BaCd11 (I41/amd): theory against experiment

### Lattice constant c
| source | value | notes |
|---|---|---|
| r2SCAN | 7.795 Å | calculated |
| measured | 7.74 Å | BaCd11 type, X-ray diffraction |

### Lattice constant a
| source | value | notes |
|---|---|---|
| r2SCAN | 12.06 Å | calculated |
| measured | 12.02 Å | BaCd11 type, X-ray diffraction |
| measured | 12.04 Å | tetragonal |

### Density
| source | value | notes |
|---|---|---|
| r2SCAN | 8.09 g/cm³ | calculated |
| measured | 8.2 g/cm³ | BaCd11 type, directly measured |
| measured | 8.15 g/cm³ | BaCd11 type, X-ray density, X-ray diffraction |